First-principles data

A surface Ir atom (bonded to 9 Ir, and to S of the adsorbate; 0.2 Å above the adsorbate-free surface's top heavy atom) beside intact adsorbed SF4 on bare Ir(111) (coverage 0.98 per nm²) was studied in r2SCAN on r2SCAN+rVV10 geometries (remark: at best metastable, as a reacted form is lower), where its Bader effective charge of iridium in the ground state equals -0.01 e and its Bader charge on Ir in the core-hole state, including the charge of the hole equals -0.16 e.